Calculated properties

Within HISS, substitutional F on the O site in amorphous Ga-Zn-O (Ga:Zn = 1:5) (original O-site coordination: 1 Ga + 3 Zn at 1.84, 1.96, 2.06 and 2.15 Å, respectively) (remark: a learned potential made the glass; not checked against measurements; one site in one model) is found to have a Fermi level, counted upwards from the conduction band minimum, at which the ion takes two electrons and parts into a neutral O vacancy and a distant ion (charge +1) of -0.28 eV.
F on O's site in amorphous In-Ga oxide (In:Ga = 1:5) (at an O site originally bonded to Ga at 1.87 Å, Ga at 1.91 Å, Ga at 1.92 Å) was studied in HSE06 hybrid DFT (remark: a learned potential made the glass; not checked against measurements; one site in one model; includes a lasting rearrangement of the glass), where its Fermi level, counted upwards from the conduction band minimum, at which the ion takes two electrons and parts into a neutral O vacancy and a distant ion (charge +1) equals 0.28 eV.
Within HSE06 (relaxed in HSE06), substitutional F on the O site in amorphous Ga-Zn-O (Ga:Zn = 5:1) (site: O, original bonds: O–Ga 1.79 Å, O–Ga 1.88 Å, O–Ga 1.91 Å) (remark: a learned potential made the glass; not checked against measurements; one site in one model; it settled at another place or with other bonds) is found to have a Fermi level, counted upwards from the conduction band minimum, at which the ion takes two electrons and parts into a neutral O vacancy and a distant ion (charge +1) of -0.54 eV.
Within HSE06 (relaxed in HSE06), substitutional F on the O site in amorphous In-Zn-O (In:Zn = 1:2) (O site originally coordinated by three Zn at 1.92, 1.99 and 2.08 Å and one In at 2.10 Å) (remark: a learned potential made the glass; not checked against measurements; one site in one model) is found to have a Fermi level, counted upwards from the conduction band minimum, at which the ion takes two electrons and parts into a neutral O vacancy and a distant ion (charge +1) of 0.56 eV.
Within HISS, substitutional Cl on the O site in amorphous Ga-Zn-O (Ga:Zn = 2:1) (site: O, original bonds: O–Ga 1.86 Å, O–Ga 1.92 Å, O–Ga 2.02 Å) (remark: a learned potential made the glass; not checked against measurements; one site in one model) is found to have a Fermi level, counted upwards from the conduction band minimum, at which the ion takes two electrons and parts into a neutral O vacancy and a distant ion (charge +1) of 0.45 eV.
Within DD-PBE0, substitutional F at the O site in a-InGaZnO with In:Ga:Zn = 1:2:1 (O site, originally CN = 3 with r(O–Ga) = 1.82, 1.90 Å and r(O–In) = 2.20 Å) (remark: a learned potential made the glass; not checked against measurements; one site in one model) is found to have a Fermi level, counted upwards from the conduction band minimum, at which the ion takes two electrons and parts into a neutral O vacancy and a distant ion (charge +1) of -0.01 eV.
Within HSE06 hybrid DFT, F on O's site in amorphous Ga2O3 (at an O site originally bonded to Ga at 1.81 Å, Ga at 1.89 Å, Ga at 1.90 Å) (remark: a learned potential made the glass; not checked against measurements; one site in one model) is found to have a Fermi level, counted upwards from the conduction band minimum, at which the ion takes two electrons and parts into a neutral O vacancy and a distant ion (charge +1) of -0.13 eV.
Within r2SCAN meta-GGA, fluorine substituting for oxygen in amorphous In₂O₃ (4-fold O site, pre-defect In–O distances 2.12/2.12/2.18/2.25 Å) (remark: a learned potential made the glass; not checked against measurements; one site in one model) is found to have a Fermi level, counted upwards from the conduction band minimum, at which the ion takes two electrons and parts into a neutral O vacancy and a distant ion (charge +1) of 1.28 eV.
F on O's site in amorphous In-Ga oxide (In:Ga = 2:1) (at an O site originally bonded to Ga at 1.85 Å, In at 2.17 Å, In at 2.18 Å, Ga at 2.23 Å) was studied in HSE06 hybrid DFT (remark: a learned potential made the glass; not checked against measurements; one site in one model), where its Fermi level, counted upwards from the conduction band minimum, at which the ion takes two electrons and parts into a neutral O vacancy and a distant ion (charge +1) equals 0.81 eV.
substitutional F at the O site in a-InGaZnO with In:Ga:Zn = 2:1:3 (parent site O, CN = 3: Ga (1.78 Å), Zn (1.88 Å), Zn (1.97 Å)) was studied in HSE06 hybrid DFT (remark: a learned potential made the glass; not checked against measurements; one site in one model), where its Fermi level, counted upwards from the conduction band minimum, at which the ion takes two electrons and parts into a neutral O vacancy and a distant ion (charge +1) equals 0.64 eV.
chlorine substituting for oxygen in amorphous InGaZnO₄ (original O-site coordination: 1 Zn + 3 In at 1.97, 2.06, 2.20 and 2.21 Å, respectively) was studied in r2SCAN meta-GGA (remark: a learned potential made the glass; not checked against measurements; one site in one model), where its Fermi level, counted upwards from the conduction band minimum, at which the ion takes two electrons and parts into a neutral O vacancy and a distant ion (charge +1) equals 0.10 eV.